Computed values

AuSnSb (Pmn21) | PBEsol | volume per atom: 25.3 Å^3/atom
monoclinic SrCu2GeS2Se2 (#5) | r2SCAN | volume per atom: 22.6 Å^3/atom
CdPb2HgS3Se (Pm) | MACE-MPA-0 (machine-learned potential) | wavenumber of the lowest-lying optical phonon at the Brillouin zone centre (negative if imaginary): 14.54 cm⁻¹
tetragonal SiGe9 (#119) | MACE-MPA-0 (machine-learned potential) | formation energy: 0.01 eV/atom